| Crystal | Space group | System | Theory | Remark | E_form [eV/atom] |
|---|---|---|---|---|---|
| AgInSeS | Pm, No. 6 | 1/1 superlattice | GGA-PBEsol | - | -0.32 |
| FeAuGa2 | Pmma, No. 51 | - | GGA-PBEsol | - | -0.11 |
| NaInAs | C2/m, No. 12 | - | MS0 | doubtful: it includes the strain energy of another functional's geometry | -0.40 |
| Ag2AlGaS4 | P3m1, No. 156 | 2/2 superlattice | PET-OMat-S (machine-learned potential) | - | -0.53 |